DFT results

## Hg4MnSe2Te3 (Imm2)
PBEsol results
remark: not the ground state
DOS within ~0.2 eV of E_F: 0.065 states/eV per atom
spin polarisation of the electronic states near the Fermi level: 57.62 %
shear modulus (VRH average): 13.04 GPa
E_VRH: 35.74 GPa
maximum site-projected spin moment: 4.263 μB
isotropic Poisson ratio (VRH): 0.370